K2CdCl4 [C2/m, monoclinic]; DFT-PBEsol; lowest optical phonon at the zone centre (negative if imaginary) 61.91 cm⁻¹; mean electronic relative permittivity 2.969; long-wavelength refractive index (mean over directions) 1.723